* amorphous InGaZnO4, O atom (of a hydroxyl; neighbours Ga at 1.86 Å (which has 4 O), Zn at 2.04 Å (4 O), Zn at 2.48 Å (5 O); H at 0.985 Å; 0.99 Å from the defect) at interstitial H (charge +1; as a hydroxyl; nearest metals Zn at 2.3 Å, Ga at 2.5 Å, Zn at 2.6 Å, Ga at 2.7 Å and Zn at 3.4 Å), 1 eV broadening, energy scale calibrated to ZnO's measured peak: r2SCAN with half a core hole (remark: not checked against measurements; a learned potential made the glass) peak cross-section of the O K-edge absorption (1st of 2 peaks) 0.74 Mb, peak cross-section of the O K-edge absorption (2nd of 2 peaks) 1.49 Mb